First-principles data

crystal, space group, case, functional, remark, formation energy from the elements [eV/atom]
Sn₂AuNi₅, Amm2, -, DFT (PBE), doubtful: it includes the strain energy of another functional's geometry, -0.08
ordered Cd₀.₂₅Zn₀.₇₅O, Pm, -, DFT (r2SCAN), doubtful: it includes the strain energy of another functional's geometry, -1.49
molybdenum monoarsenide, P6₃/mmc, -, DFT (PBE), -, -0.17
Co₂MoHfSi₂, Pmn2₁, -, DFT (PBE), -, -0.69
V₃Nb₂Ta₂N₇, C2/m, -, DFT (r2SCAN), -, -1.14
ZrSSe, -, 2D sheet, DFT (r2SCAN), -, -1.70
Ag3Cu3Sn2, Pmm2, -, DFT (LDA), doubtful: it includes the strain energy of another functional's geometry, 0.07
CrTmSrO₄, P2₁/c, -, PBE+U, -, -3.22
MnFe2Co3Ni6, Pmm2, -, DFT (PBEsol), -, -0.04
InI, -, sheet, MACE-MPA-0 (machine-learned potential), -, -0.58
NbIr₂RuO₈, Cmmm, -, DFT (PBEsol), -, -1.41
ordered Ga₀.₂Al₀.₈P, R3m, -, DFT (r2SCAN), doubtful: it includes the strain energy of another functional's geometry, -0.70